Computed values

When a Cl substitutional on S (site 2 of 3) in trigonal WMoS3Se (P3m1) (16.7% Cl-doped) is calculated with PBE+D3(BJ) (remark: doubtful), the net spin moment of the cell is 0.113 μB and the largest spin moment on one atom is 0.077 μB.
We ran optB88-vdW on a neutral Nb vacancy (site 1 of 3) in TaNb5N6 (Pmm2) (24-atom cell) (remark: doubtful) and found that its net spin moment of the cell is 0.000 μB and its largest spin moment on one atom is 0.001 μB.
We ran PBE on a Sb substitutional on Cr in a sheet of CrMn2O6 (1 out of 4) and found that its net spin moment of the cell is 31 μB and its largest spin moment on one atom is 2.848 μB.
We ran r2SCAN+D3(BJ) on a Sn substitutional on Ga in hexagonal InGaSeTe (P-6m2) (1 in every 8, with -0.5% equibiaxial strain parallel to (0001) in the ordered crystal's frame) (remark: doubtful: the moment doesn't fit the electron count, so bands are partly filled on this k-mesh) and found that its net spin moment of the cell is 0.667 μB and its largest spin moment on one atom is 0.112 μB.
We ran LDA on a Cd substitutional on Al (site 1 of 2) in trigonal GaAlN2 (P3m1) (1 out of 8) (remark: doubtful) and found that its net spin moment of the cell is 0.369 μB and its largest spin moment on one atom is 0.110 μB.
We ran SCAN on a Ta substitutional on Ti in monoclinic TiSiO4 (C2) (1 out of 6) and found that its net spin moment of the cell is 1 μB and its largest spin moment on one atom is 0.214 μB.
We ran r2SCAN on a Cd substitutional on Au in rhombohedral LiAuF6 (R-3) (1 out of 4) and found that its net spin moment of the cell is 3 μB and its largest spin moment on one atom is 0.400 μB.
We ran r2SCAN on a neutral N vacancy in wurtzite AlN (P63mc) (36-atom cell) and found that its net spin moment of the cell is 0.999 μB and its largest spin moment on one atom is 0.052 μB.